Computed values

| Compound | System | Functional | Remark | Smallest bond length d(Zn–O) [angstrom] | Zn-O bond length (max) [angstrom] | Distance from surface Zn to the bonded Cl atom of the adsorbate [angstrom] |
|---|---|---|---|---|---|---|
| hydroxylated wurtzite ZnO(0001), with 5.6 bridging OH per nm² | surface Zn atom (bonded to 3 O, and to Cl of the adsorbate; 1.3 Å below the adsorbate-free surface's top heavy atom) beside the adsorbed product of the step O-SnCl3* + H2O → O-SnCl2(OH)* + HCl (earlier: SnCl4 binds at O-H and loses Cl as HCl), coverage 0.92 per nm² | r2SCAN+rVV10 | the slab has an unscreened polarization field; the product may have lower forms | 1.95 | 1.97 | 2.29 |